Computed values

optB88-vdW//rev-vdW-DF2 gives the reaction Hf(NH)I3* + H* → Hf(NH)I2* + HI* on Hf/N-terminated HfN(100) (remark: the same calculation in rev-vdW-DF2 missed its lab check; freeing the products takes more than this barrier; a reactant or product has no intact minimum) a reaction barrier referenced to the separately adsorbed reactants of 3.02 eV.
r2SCAN on r2SCAN+rVV10 geometries predicts that one Cl2 molecule in amorphous-phase GeS₂ (at one cell's lowest site, centred 3.49 Å from the nearest atom of the undisturbed glass, closest contact Cl to S 2.54 Å) (remark: not checked against measurements; a learned potential made the glass; for the intact gas, which may also react with the glass) has a dissolution energy (referenced to the free gas, negative if favorable) of -0.37 eV.